Calculated properties

Within WC, rhombohedral Li4Zn3 (R-3m, rhombohedral) (started as R-3m) is found to have a volume of 14.1 Å3/atom.
Within LDA, HfH2Se2 (C2/m) (remark: doubtful: it includes the strain energy of another functional's geometry) is found to have a formation energy of -0.79 eV/atom.
orthorhombic Mn4Pt2ZnCu (C222, orthorhombic) was studied in HSE06, where its calculated band-gap energy equals 0.00 eV.
hexagonal PtMo2Se2Te4 (P-6m2, hexagonal) (+2% biaxial strain in the (0001) plane) was studied in r2SCAN+rVV10, where its (0001) out-of-plane strain equals -1.571 %.